BiI2Cl in Immm
functional: r²SCAN+rVV10, averaged at 300 K
direction-averaged hole mass: 1.26 m_0

CsVN2 in No. 227
functional: r²SCAN, averaged at 300 K
direction-averaged hole mass: 0.32 m_0

Tl3(SeO3)F in R3m
functional: r²SCAN+rVV10, averaged at 300 K
direction-averaged hole mass: 1.02 m_0

Ba3PbS4 in No. 221
functional: a calculation of effective masses (r²SCAN on HSE06's structure, without spin-orbit coupling)
direction-averaged hole mass: 0.32 m_0
electron density-of-states effective mass: 0.938 m_0
minimum directional electron effective mass: 0.264 m_0
effective electron mass mn* in the direction of largest mass: 0.264 m_0
interband spacing to the next-higher band at the electron band edge: 0.00 eV
density of states effective mass of holes mdh: 0.292 m_0

K2Pb2Ge2O7 in No. 147
functional: r²SCAN, averaged at 300 K
direction-averaged hole mass: 3.365 m_0

otavite (CdCO3) in R-3c
functional: r²SCAN, averaged at 300 K
direction-averaged hole mass: 1.83 m_0

Pb3SnSe3I2 in No. 156
functional: r²SCAN+rVV10, averaged at 300 K
direction-averaged hole mass: 0.25 m_0

As4Te5I2 in No. 166
functional: r²SCAN+D4, averaged at 300 K
direction-averaged hole mass: 0.60 m_0

lithium bisulfide in No. 160
functional: r²SCAN+rVV10, averaged at 300 K
direction-averaged hole mass: 1.37 m_0

diindium trisulfide in No. 160
functional: r²SCAN, averaged at 300 K
direction-averaged hole mass: 1.64 m_0

LiSi(CN2)N in No. 156
functional: a calculation of effective masses (r²SCAN on HSE06's structure, without spin-orbit coupling)
direction-averaged hole mass: 3.07 m_0
electron density-of-states effective mass: 2.39 m_0
minimum directional electron effective mass: 0.43 m_0
effective electron mass mn* in the direction of largest mass: 11.25 m_0
interband spacing to the next-higher band at the electron band edge: 2.62 eV
density of states effective mass of holes mdh: 7.13 m_0

K3AuSn4 in No. 59
functional: r²SCAN+rVV10, averaged at 300 K
direction-averaged hole mass: 0.48 m_0

YCuTe2 in No. 156
functional: a calculation of effective masses (r²SCAN on HSE06+D3's structure, without spin-orbit coupling)
direction-averaged hole mass: 0.43 m_0
electron density-of-states effective mass: 1.44 m_0
minimum directional electron effective mass: 0.44 m_0
effective electron mass mn* in the direction of largest mass: 0.82 m_0
interband spacing to the next-higher band at the electron band edge: 1.99 eV
density of states effective mass of holes mdh: 0.94 m_0

niobium oxydiiodide in No. 5
functional: r²SCAN+rVV10, averaged at 300 K
direction-averaged hole mass: 2.469 m_0

Rb2Hg3Se4 in Cm
functional: r²SCAN+rVV10, averaged at 300 K
direction-averaged hole mass: 1.15 m_0

YSeI in No. 59
functional: PBE, averaged at 300 K
direction-averaged hole mass: 0.73 m_0

Sr3Zn2In4P6 in No. 166
functional: r²SCAN, averaged at 300 K
direction-averaged hole mass: 0.257 m_0

calcium metagermanate in No. 167
functional: a calculation of effective masses (r²SCAN on HSE06's structure, without spin-orbit coupling)
direction-averaged hole mass: 1.71 m_0
electron density-of-states effective mass: 0.46 m_0
minimum directional electron effective mass: 0.36 m_0
effective electron mass mn* in the direction of largest mass: 0.52 m_0
interband spacing to the next-higher band at the electron band edge: 4.07 eV
density of states effective mass of holes mdh: 4.35 m_0

Ba4ZnTiTa2O12 in No. 123
functional: r²SCAN, averaged at 300 K
direction-averaged hole mass: 0.84 m_0

LiInSeS in No. 25
functional: a calculation of effective masses (r²SCAN on HSE06's structure, without spin-orbit coupling)
direction-averaged hole mass: 0.92 m_0
electron density-of-states effective mass: 0.22 m_0
minimum directional electron effective mass: 0.22 m_0
effective electron mass mn* in the direction of largest mass: 0.26 m_0
interband spacing to the next-higher band at the electron band edge: 1.60 eV
density of states effective mass of holes mdh: 2.99 m_0

GaAsCl in No. 164
functional: r²SCAN+rVV10, averaged at 300 K
direction-averaged hole mass: 0.63 m_0

BaYCuSe3 in Cmcm
functional: r²SCAN+rVV10, averaged at 300 K
direction-averaged hole mass: 0.74 m_0

PbSi2O6 in No. 5
functional: r²SCAN, averaged at 300 K
direction-averaged hole mass: 3.91 m_0

Rb2NaScI6 in Fm-3m
functional: r²SCAN+rVV10, averaged at 300 K
direction-averaged hole mass: 1.19 m_0